Calculated properties

r2SCAN gives Ca2Sn3O8 (P63mc) (remark: signs depend on the cell's orientation) a piezoelectric strain coefficient d15 of 5.6 pC/N, a piezoelectric strain coefficient d31 of 2.9 pC/N and a piezoelectric strain coefficient d33 of -6.7 pC/N.
r2SCAN gives monoclinic VAsO4 (#14) (remark: without LO-TO splitting) a maximum zone-center phonon frequency (no LO-TO splitting) of 934 cm-1.
r2SCAN predicts that tetragonal LaYZn2As2O2 (#99) (T = 600 K) has a lattice thermal conductivity along the a axis of 3.1 W/m-K, a lattice thermal conductivity along the b axis of 3.1 W/m-K and a lattice thermal conductivity κ_l in the c direction of 1.1 W/m-K.
r2SCAN predicts that orthorhombic SrGeOS2 (#19) has an RMS atomic displacement (Sr, a axis, 298 K) of 0.121 Å, an rms displacement u_rms of Sr along [010] at T = 298 K of 0.112 Å, a u_rms,∥c(Sr, 298 K) of 0.135 Å, an RMS atomic displacement (Ge, a axis, 298 K) of 0.095 Å, an rms displacement u_rms of Ge along [010] at T = 298 K of 0.095 Å and a u_rms,∥c(Ge, 298 K) of 0.099 Å.
r²SCAN+rVV10 predicts that monoclinic ordered CuGaTe1.5Se0.5 (#5) has a root-mean-square displacement of Cu along one axis at 298 K of 0.124 Å, a root-mean-square displacement of Ga along one axis at 298 K of 0.106 Å, a root-mean-square displacement of Te along one axis at 298 K of 0.099 Å and a root-mean-square displacement of Se along one axis at 298 K of 0.099 Å.
HSE06 with spin–orbit coupling gives mobile holes (h⁺) in monoclinic mercury(II) hydroxide nitrate (Hg(NO3)(OH)) (#14) (remark: The holes are so heavy that they may hop rather than move in bands, which the calculation assumes) a thermoelectric power (TEP) at 600 K with doping of 1e+18 per cubic centimetre of 829 μV/K, a thermoelectric power (TEP) at 600 K with doping of 1e+19 per cubic centimetre of 630 μV/K, a thermoelectric power (TEP) at 600 K with doping of 1e+20 per cubic centimetre of 432 μV/K and a thermoelectric power (TEP) at 600 K with doping of 1e+21 per cubic centimetre of 234 μV/K.
r²SCAN+rVV10 gives chalcopyrite In0.5Al0.5As a coefficient of thermal expansion (CTE) in the a direction at room temperature of 5.2 ppm/°C, a thermal expansion coefficient along the b axis at room temperature of 5.2 ppm/°C and a lattice thermal expansion coefficient (1/c)(dc/dT) at room temperature of 4.1 ppm/°C.
r2SCAN gives cubic CsTlF3 (#225) a formation energy per atom of -2.4 eV/atom.